LDA run on ordered Zr0.5Ti1.5CoNiGe2 (space group Pm, #6) (remark: doubtful: it includes the strain energy of another functional's geometry) finished: formation energy referenced to the Pmc21 phases of Zr2CoNiGe2 and Ti2CoNiGe2 = 11.25 meV per atom